First-principles data

| formula | symmetry | system | functional | remark | result |
|---|---|---|---|---|---|
| CoNiSi4(11-20) slab | R-3m | 7.5 Å thick | revPBE | - | electronic density of states near the Fermi level (within about 0.2 eV) 0.378 states/eV per atom |
| Nb3B2(100) slab | P4/mbm | 12.4 Å thick | DFT-PBE | - | electronic density of states near the Fermi level (within about 0.2 eV) 0.522 states/eV per atom |
| ScCo2Si2(100) slab | I4/mmm | 7.5 Å thick | DFT-PBEsol | - | electronic density of states near the Fermi level (within about 0.2 eV) 0.677 states/eV per atom |
| NiTe | R-3m | 2D sheet, 3-layer slab | PBE+D3(BJ) | - | electronic density of states near the Fermi level (within about 0.2 eV) 0.695 states/eV per atom |
| Hf3Ge2 | P4/mbm | (100) surface, 7.1 Å film | DFT-PBE | - | electronic density of states near the Fermi level (within about 0.2 eV) 1.052 states/eV per atom |
| SnCuO2 | P4mm | sheet, 1 layer | LDA+U | doubtful | electronic density of states near the Fermi level (within about 0.2 eV) 0.318 states/eV per atom |
| D022 TiAl3(100) slab | - | 11.5 Å thick | DFT-PBE | - | electronic density of states near the Fermi level (within about 0.2 eV) 0.641 states/eV per atom |
| FePtSi4(11-20) slab | R-3m | 5.7 Å thick | DFT-PBE | doubtful | electronic density of states near the Fermi level (within about 0.2 eV) 0.453 states/eV per atom |
| inverse Heusler Mn2RuSi | - | - | DFT-PBE | doubtful | electronic density of states near the Fermi level (within about 0.2 eV) 0.310 states/eV per atom; mean carrier speed at the Fermi energy 2.425 10⁵ m/s; spin polarization around the Fermi energy 89.08 %; largest atomic spin magnetic moment 2.526 μB |
| Ge3C(11-20) slab | P3m1 | 3.6 Å thick | DFT-PBEsol | - | electronic density of states near the Fermi level (within about 0.2 eV) 0.169 states/eV per atom |
| CSi7(010) slab | Cm | 7.3 Å thick | WC | - | electronic density of states near the Fermi level (within about 0.2 eV) 0.210 states/eV per atom |
| NiCu(110) slab | C2/m | 4.8 Å thick | DFT-PBE | doubtful | electronic density of states near the Fermi level (within about 0.2 eV) 1.323 states/eV per atom |
| VSnH | P-6m2 | (11-20) surface, 6.5 Å film | DFT-PBEsol | - | electronic density of states near the Fermi level (within about 0.2 eV) 0.764 states/eV per atom |
| VNbS4 | Cmmm | (100) surface, 4.1 Å film | DFT-PBEsol | - | electronic density of states near the Fermi level (within about 0.2 eV) 0.876 states/eV per atom |
| ZrTaCN | R3m | (11-20) surface, 9.6 Å film | MS2 | - | electronic density of states near the Fermi level (within about 0.2 eV) 0.286 states/eV per atom |
| ordered Zr0.5Ti0.5Se2 | P2/m | - | LDA (VWN) | - | electronic density of states near the Fermi level (within about 0.2 eV) 0.234 states/eV per atom |